Computed values

Compound & Symmetry & Case & Functional & Remark & Result \\
\hline
4H-SiC & - & Mg_{Si}–F_{C} center, 4H polytype, charge -1, Cs symmetry, atom: the defect's F, with 1 Si and 1 Mg as neighbours & PBEsol at r2SCAN's lattice & - & largest wavenumber from the one-atom partial Hessian (rest of the lattice frozen) 617 cm⁻¹ \\
C-type Sc2O3 & - & H_{i}–H_{i} center, charge 0, C1 symmetry, atom: the other of the defect's two H, with 1 H and 3 Sc as neighbours & r²SCAN & the structure may be metastable in r2SCAN & largest wavenumber from the one-atom partial Hessian (rest of the lattice frozen) 3036 cm⁻¹; Einstein-oscillator wavenumber ν̃_E for one atom vibrating along its second-stiffest axis in an otherwise rigid lattice 1007 cm⁻¹; lowest vibrational wavenumber from the single-atom partial Hessian (all other atoms frozen) 700 cm⁻¹ \\
2H-MoS2 & - & O_{S}–Cl_{S} center, 2H polytype, at the measured lattice, charge +1, C3v symmetry, atom: the defect's O, with 3 Mo as neighbours & r²SCAN & - & largest wavenumber from the one-atom partial Hessian (rest of the lattice frozen) 496 cm⁻¹; Einstein-oscillator wavenumber ν̃_E for one atom vibrating along its second-stiffest axis in an otherwise rigid lattice 486 cm⁻¹; lowest vibrational wavenumber from the single-atom partial Hessian (all other atoms frozen) 483 cm⁻¹ \\
wurtzite ZnO & P6_3mc, no. 186 & N_{O}–F_{O} center, charge +1, Cs symmetry, atom: the defect's F, with 4 Zn as neighbours & r²SCAN & - & largest wavenumber from the one-atom partial Hessian (rest of the lattice frozen) 266 cm⁻¹; Einstein-oscillator wavenumber ν̃_E for one atom vibrating along its second-stiffest axis in an otherwise rigid lattice 262 cm⁻¹; lowest vibrational wavenumber from the single-atom partial Hessian (all other atoms frozen) 222 cm⁻¹ \\
hexagonal GaN & - & N_{i}–B_{Ga} center, charge +1, Cs symmetry, atom: the defect's N, with 1 N, 1 B and 1 Ga as neighbours & r²SCAN & - & largest wavenumber from the one-atom partial Hessian (rest of the lattice frozen) 1092 cm⁻¹; Einstein-oscillator wavenumber ν̃_E for one atom vibrating along its second-stiffest axis in an otherwise rigid lattice 485 cm⁻¹; lowest vibrational wavenumber from the single-atom partial Hessian (all other atoms frozen) 361 cm⁻¹ \\
alpha-Al2O3 & R-3c & C on Al's site next to La on Al's site, charge +2, C1 symmetry, atom: the defect's C, with 3 O as neighbours & r²SCAN & - & largest wavenumber from the one-atom partial Hessian (rest of the lattice frozen) 1265 cm⁻¹; Einstein-oscillator wavenumber ν̃_E for one atom vibrating along its second-stiffest axis in an otherwise rigid lattice 1234 cm⁻¹; lowest vibrational wavenumber from the single-atom partial Hessian (all other atoms frozen) 727 cm⁻¹ \\
ferroelectric orthorhombic HfO2 & - & Si_{Hf}–Al_{Hf} center, charge -1, C1 symmetry, atom: the defect's Si, with 4 O as neighbours & r²SCAN & - & largest wavenumber from the one-atom partial Hessian (rest of the lattice frozen) 652 cm⁻¹; Einstein-oscillator wavenumber ν̃_E for one atom vibrating along its second-stiffest axis in an otherwise rigid lattice 623 cm⁻¹; lowest vibrational wavenumber from the single-atom partial Hessian (all other atoms frozen) 546 cm⁻¹ \\
C & Fd-3m, no. 227 & Sn_{C}–N_{C} center, charge -1, Cs symmetry, atom: the defect's N, with 2 C and 1 Sn as neighbours & r²SCAN & - & largest wavenumber from the one-atom partial Hessian (rest of the lattice frozen) 1271 cm⁻¹; Einstein-oscillator wavenumber ν̃_E for one atom vibrating along its second-stiffest axis in an otherwise rigid lattice 1057 cm⁻¹; lowest vibrational wavenumber from the single-atom partial Hessian (all other atoms frozen) 571 cm⁻¹ \\
alpha-Ge & - & V_{Ge}–C_{Ge} center, at the measured lattice, charge -2, C3v symmetry, atom: the defect's C, with 3 Ge as neighbours & r²SCAN & - & largest wavenumber from the one-atom partial Hessian (rest of the lattice frozen) 616 cm⁻¹; Einstein-oscillator wavenumber ν̃_E for one atom vibrating along its second-stiffest axis in an otherwise rigid lattice 616 cm⁻¹; lowest vibrational wavenumber from the single-atom partial Hessian (all other atoms frozen) 269 cm⁻¹ \\
monoclinic ZrO2 & P21/c & interstitial O next to interstitial O, charge -2, C1 symmetry, atom: the other of the defect's two O, with 1 O and 3 Zr as neighbours & r²SCAN & - & largest wavenumber from the one-atom partial Hessian (rest of the lattice frozen) 728 cm⁻¹; Einstein-oscillator wavenumber ν̃_E for one atom vibrating along its second-stiffest axis in an otherwise rigid lattice 557 cm⁻¹; lowest vibrational wavenumber from the single-atom partial Hessian (all other atoms frozen) 458 cm⁻¹ \\
sphalerite ZnSe & - & N_{Se}–Li_{Zn} center, charge -1, C3v symmetry, atom: the defect's N, with 3 Zn as neighbours & r²SCAN & the cell may be too small & largest wavenumber from the one-atom partial Hessian (rest of the lattice frozen) 504 cm⁻¹; Einstein-oscillator wavenumber ν̃_E for one atom vibrating along its second-stiffest axis in an otherwise rigid lattice 504 cm⁻¹; lowest vibrational wavenumber from the single-atom partial Hessian (all other atoms frozen) 303 cm⁻¹ \\
zinc-blende CdTe & F-43m, no. 216 & H_{i}–H_{i} center, charge 0, D2d symmetry, atom: one of the defect's two H, with 1 H as neighbours & r²SCAN & - & largest wavenumber from the one-atom partial Hessian (rest of the lattice frozen) 3019 cm⁻¹; Einstein-oscillator wavenumber ν̃_E for one atom vibrating along its second-stiffest axis in an otherwise rigid lattice 436 cm⁻¹; lowest vibrational wavenumber from the single-atom partial Hessian (all other atoms frozen) 269 cm⁻¹ \\
BN & F-43m, no. 216 & O_{N}–O_{N} center, charge 0, Cs symmetry, atom: the defect's O with the shorter distance to its nearest B, with 3 B as neighbours & r²SCAN & - & largest wavenumber from the one-atom partial Hessian (rest of the lattice frozen) 850 cm⁻¹; Einstein-oscillator wavenumber ν̃_E for one atom vibrating along its second-stiffest axis in an otherwise rigid lattice 790 cm⁻¹; lowest vibrational wavenumber from the single-atom partial Hessian (all other atoms frozen) 471 cm⁻¹ \\
bixbyite In2O3 & Ia-3 & Al on In's site next to N on O's site, charge +2, C1 symmetry, atom: the defect's N, with 1 O, 1 Al and 1 In as neighbours & r²SCAN & - & largest wavenumber from the one-atom partial Hessian (rest of the lattice frozen) 764 cm⁻¹; Einstein-oscillator wavenumber ν̃_E for one atom vibrating along its second-stiffest axis in an otherwise rigid lattice 554 cm⁻¹; lowest vibrational wavenumber from the single-atom partial Hessian (all other atoms frozen) 287 cm⁻¹ \\
HfZrO4 & Pc & Al on Zr's site next to N on O's site, polar orthorhombic phase, Hf and Zr in alternate (001) planes, charge +1, at a 3-fold site of O, C1 symmetry, atom: the defect's N, with 1 O, 1 Al and 1 Hf as neighbours & r²SCAN & - & largest wavenumber from the one-atom partial Hessian (rest of the lattice frozen) 679 cm⁻¹; Einstein-oscillator wavenumber ν̃_E for one atom vibrating along its second-stiffest axis in an otherwise rigid lattice 602 cm⁻¹; lowest vibrational wavenumber from the single-atom partial Hessian (all other atoms frozen) 389 cm⁻¹ \\